DFT results

IrNiPtTi in Pmmm, no. 47 by r2SCAN => mean net atomic charge of Ti from Bader analysis 1.62 e, mean net atomic charge of Ni from Bader analysis 0.08 e, mean net atomic charge of Ir from Bader analysis -0.80 e, mean net atomic charge of Pt from Bader analysis -0.90 e
Mg₃Ni₂Sc₂ in Cmmm, no. 65 by r2SCAN => mean net atomic charge of Sc from Bader analysis 1.45 e, mean net atomic charge of Mg from Bader analysis 0.24 e, mean net atomic charge of Ni from Bader analysis -1.80 e
V3WFe2 in Cmmm by r2SCAN => mean net atomic charge of V from Bader analysis 0.78 e, mean net atomic charge of W from Bader analysis -0.94 e, mean net atomic charge of Fe from Bader analysis -0.69 e
CoGaHf₂ in P2₁/m, no. 11 by r2SCAN => mean net atomic charge of Hf from Bader analysis 1.43 e, mean net atomic charge of Co from Bader analysis -1.58 e, mean net atomic charge of Ga from Bader analysis -1.27 e
AuBaSnZn₂ in I4mm, no. 107 by r2SCAN => mean net atomic charge of Ba from Bader analysis 1.29 e, mean net atomic charge of Au from Bader analysis -1.04 e, mean net atomic charge of Zn from Bader analysis 0.13 e, mean net atomic charge of Sn from Bader analysis -0.50 e
Br₅HgKMn in C2/c, no. 15 by r2SCAN+U+rVV10 => mean net atomic charge of K from Bader analysis 0.87 e, mean net atomic charge of Hg from Bader analysis 0.79 e, mean net atomic charge of Mn from Bader analysis 1.31 e, mean net atomic charge of Br from Bader analysis -0.59 e
NiSr₃ in Cmcm, no. 63 by r2SCAN+rVV10 => mean net atomic charge of Sr from Bader analysis 0.78 e, mean net atomic charge of Ni from Bader analysis -2.35 e
Mo2P4O15 in P21/c by r2SCAN+U => mean net atomic charge of Mo from Bader analysis 2.73 e, mean net atomic charge of P from Bader analysis 3.92 e, mean net atomic charge of O from Bader analysis -1.41 e